When Ag15B16AtO32 in P1 is calculated with r2SCANh, the computed E_gap is 2.55 eV.
When the uranium molybdenum carbide U2Mo2C3 in C2/m is calculated with r²SCAN, the modulus of elasticity in shear is 92 GPa and the Young's modulus E is 228 GPa.